Calculations on U4B3C5 (Pmm2) with DFT-HSE06 yield an electronic DOS in a window of about ±0.4 eV centered on the Fermi energy of 0.613 states/eV per atom. Calculations on NbVNi6 (P-6m2) with RPA@r²SCAN yield an excess enthalpy over a mechanical mixture of P63/mmc VNi3 and P63/mmc NbNi3 of 35.09 meV/atom. Calculations on a (001) slab of FeAu4 (I4/mmm) (9.9 Å slab) with DFT-HSE06 yield a net magnetic moment μ of 0.67 μB per atom. With DFT-HSE06, we obtain for the point defect La_Sr (4-fold site) in Sr5Ag3 (Fmmm) (1 of 20 replaced) an electronic DOS in a window of about ±0.4 eV centered on the Fermi energy of 0.630 states/eV per atom. With DFT-r2SCAN, we obtain for the (010) surface of alpha-PbO2 (Pbcn) (14.8 Å film) an EA of 7.20 eV. Calculations on the point defect Ni_Zr in t-ZrO2 (1 of 8 replaced) with B1WC yield a theoretical energy separation between the highest filled and lowest empty states of 0.000 eV, a total spin moment ms of the cell of 4 Bohr magnetons and a maximum spin magnetic moment on a single atom of 2.013 Bohr magnetons. Calculations on the (11-20) surface of V2CS (R-3m) (6.1 Å film) with DFT (LDA) (remark: doubtful) yield a WF of 4.21 eV. Calculations on the point defect Vac_W^{0} (site 1 of 3) in NbW3S3Se5 (Cm) (calculated in a cell of 24 atoms) with HSE06+D3(BJ) (remark: doubtful: the cell, or its vacuum, may be too small for this result) yield an electronic DOS in a window of about ±0.4 eV centered on the Fermi energy of 0.243 states/eV per atom.